| compound | space group | theory | formation energy per atom [eV per atom] |
|---|---|---|---|
| AgMg2WO6 | P1, #1 | r2SCAN | -2.12 |
| RbHgTaBr6 | P-31c, #163 | r2SCAN+rVV10 | -1.08 |
| LaAlSn | P3m1, #156 | r2SCAN | -0.69 |
| FrFe(SeO4)2 | R-3, #148 | r2SCAN+U | -1.23 |
| KNiRuBr6 | P312, #149 | r2SCAN+U+rVV10 | -0.80 |
| FeNiIr | Imm2, #44 | r2SCAN | -0.03 |
| Fe4CuAl5 | P4/mmm, #123 | r2SCAN | -0.21 |
| CaAuGa | Pnma | r2SCAN | -0.77 |